DFT results

[DFT-r2SCAN] La3AlO (Pm-3m), +2.25% shear strain between [110] and [001] (remark: without LO-TO splitting): highest Γ-point phonon frequency = 353 1/cm
[DFT-r2SCAN] Co₂NiAl₃ (C2/m), -4.5% biaxial (001) strain at constant perpendicular cell length: calculated E_gap = 0.00 eV
[DFT-r2SCAN] K₂MgC₂O₆ (R3̄m): formation energy per atom = -2.09 eV/atom
[DFT-PBEsol] BaPdTe (P-6m2): C33 = 75.19 GPa, C44 = 26.43 GPa, ν (Hill average) = 0.293, polycrystalline longitudinal sound velocity = 3.616 km s⁻¹, shear sound speed (polycrystalline) = 1.955 km s⁻¹, elastic-constant Debye temperature TD = 213.4 K